DFT results

Formula, Space group, Case, Functional, Result
Sc2SeTe2, -, "isolated sheet, +3% uniaxial strain in its plane, at right angles to a shortest lattice vector, other dimensions held", PET-MAD-S 1.6 (machine-learned potential), energy difference ΔE with respect to the unstrained lattice 5.741 meV atom⁻¹; uniaxial stress (tension positive) 2.084 N/m
Sr6GaN5, "P6_3/mcm, No. 193", +3% biaxial strain in the (0001) plane, SevenNet-l3i5+D3(BJ) (machine-learned potential), energy difference ΔE with respect to the unstrained lattice 15.62 meV atom⁻¹; avg. in-plane stress (+ = tension) 3.900 GPa
B2 ZrRu, "Pm-3m, No. 221", -1.2% biaxial strain in the (001) plane, PET-OMAD-S (machine-learned potential), energy difference ΔE with respect to the unstrained lattice 5.543 meV atom⁻¹; avg. in-plane stress (+ = tension) -4.400 GPa
ordered Al0.625Ga0.375Te0.5Se0.5, -, "isolated sheet, +0.8% biaxial strain in its plane", PBEsol, energy difference ΔE with respect to the unstrained lattice 0.854 meV atom⁻¹; mean in-plane 2D stress (positive = tensile) 0.628 N/m
ordered In0.5Al0.5P0.5As0.5, "Pmm2, No. 25", "+1% uniaxial strain along [001], other dimensions held", PET-OMAD-S (machine-learned potential), "energy difference ΔE with respect to the unstrained lattice 0.692 meV atom⁻¹; uniaxial stress (+ tensile, − compressive) 0.926 GPa"
GeF2 (germanium difluoride), "Pnma, No. 62", -1.5% biaxial strain in the (010) plane, PBE+D3(BJ), energy difference ΔE with respect to the unstrained lattice 1.455 meV atom⁻¹; avg. in-plane stress (+ = tension) -0.480 GPa
VMoZn6, "P4/mmm, No. 123", "+2.4% biaxial strain in the (100) plane, other dimensions held", PET-MAD-S 1.6 (machine-learned potential), energy difference ΔE with respect to the unstrained lattice 14.08 meV atom⁻¹; avg. in-plane stress (+ = tension) 6.551 GPa
CoNi4Si10, "Immm, No. 71", -3% biaxial strain in the (100) plane, PET-OMat-S (machine-learned potential), energy difference ΔE with respect to the unstrained lattice 17.68 meV atom⁻¹; avg. in-plane stress (+ = tension) -7.632 GPa
Al2PAs, R3m, +4.5% biaxial strain in the (0001) plane, GFN1-xTB (tight binding), energy difference ΔE with respect to the unstrained lattice 35.22 meV atom⁻¹; avg. in-plane stress (+ = tension) 5.414 GPa
ordered Ba0.5Sr0.5Hf0.5Ti0.5O3, "Pmmm, No. 47", -3% uniaxial strain along [001], PBE+U, "energy difference ΔE with respect to the unstrained lattice 10.48 meV atom⁻¹; uniaxial stress (+ tensile, − compressive) -8.285 GPa"
HfSSe, "P2_1/m, No. 11", +0.8% uniaxial strain along [001], SevenNet-l3i5+D3(BJ) (machine-learned potential), "energy difference ΔE with respect to the unstrained lattice 0.434 meV atom⁻¹; uniaxial stress (+ tensile, − compressive) 0.766 GPa"
ordered Sn0.25Ge0.75, "Cm, No. 8", +1.5% shear strain between [001] and [100], GFN1-xTB (tight binding), energy difference ΔE with respect to the unstrained lattice 0.429 meV atom⁻¹; τ 0.347 GPa
CsLiCrO4 (cesium lithium chromate), "F-43m, No. 216", -3% biaxial strain in the (111) plane, PET-MAD-S 1.6 (machine-learned potential), energy difference ΔE with respect to the unstrained lattice 8.330 meV atom⁻¹; avg. in-plane stress (+ = tension) -2.343 GPa
ordered Ba0.5Sr0.5TiO3, "P4/mmm, No. 123", "+1.6% uniaxial strain along [001], other dimensions held", PET-MAD-S 1.6 (machine-learned potential), "energy difference ΔE with respect to the unstrained lattice 2.839 meV atom⁻¹; uniaxial stress (+ tensile, − compressive) 4.586 GPa"
W2MoSi6, C222, -0.75% uniaxial strain along [100], PBEsol, "energy difference ΔE with respect to the unstrained lattice 0.976 meV atom⁻¹; uniaxial stress (+ tensile, − compressive) -3.090 GPa"
Si2GeO6, "C222, No. 21", -1.6% biaxial strain in the (001) plane, PBE, energy difference ΔE with respect to the unstrained lattice 2.969 meV atom⁻¹; avg. in-plane stress (+ = tension) -1.878 GPa
ordered Hf0.25Zr0.75O2, "P-4m2, No. 115", +2.25% shear strain between [001] and [110], PBE, energy difference ΔE with respect to the unstrained lattice 0.043 meV atom⁻¹; τ 0.172 GPa
tetragonal perovskite CsAgF3, -, +4.5% biaxial strain in the (001) plane, MACE-MPA-0 (machine-learned potential), energy difference ΔE with respect to the unstrained lattice 5.337 meV atom⁻¹; avg. in-plane stress (+ = tension) 0.873 GPa
SrSnBi2, "I4/mmm, No. 139", +0.8% uniaxial strain along [110], PET-OMAD-S (machine-learned potential), "energy difference ΔE with respect to the unstrained lattice 0.278 meV atom⁻¹; uniaxial stress (+ tensile, − compressive) 0.371 GPa"
Mg3ZnO4, Pm-3m, "+2% biaxial strain in the (001) plane, other dimensions held", rigid-ion Morse (force field), energy difference ΔE with respect to the unstrained lattice 8.819 meV atom⁻¹; avg. in-plane stress (+ = tension) 7.029 GPa
ordered Ba0.5Sr0.5HfO3, "I-42m, No. 121", +2% biaxial strain in the (110) plane, PBEsol, energy difference ΔE with respect to the unstrained lattice 12.70 meV atom⁻¹; avg. in-plane stress (+ = tension) 7.007 GPa
RhCo6Ni5, "P3m1, No. 156", +0.8% uniaxial strain along [0001], MACE-MPA-0 (machine-learned potential), "energy difference ΔE with respect to the unstrained lattice 0.704 meV atom⁻¹; uniaxial stress (+ tensile, − compressive) 2.480 GPa"
SnSb2O6, "R3, No. 146", +1% uniaxial strain along [11-20], MACE-MPA-0+D3(BJ) (machine-learned potential), "energy difference ΔE with respect to the unstrained lattice -0.167 meV atom⁻¹; uniaxial stress (+ tensile, − compressive) -0.140 GPa"
Cu2HgSiSe4, "I-4, No. 82", -1.6% biaxial strain in the (001) plane, PBE, energy difference ΔE with respect to the unstrained lattice 2.578 meV atom⁻¹